Simulation summary

rev-vdW-DF2 predicts that the reaction Ru(acac)3* → Ru(acac)2* + acac* on Ru(0001) precovered with 3.8 NH per nm² (1.59 nm² cell, acac: acetylacetonate) (remark: this method missed its lab check on clean surfaces' barriers; the barrier may be too high, as the path starts above the reactants' lowest state; DFT didn't follow the whole path) has an activation energy from the adsorbed reactant of 0.53 eV.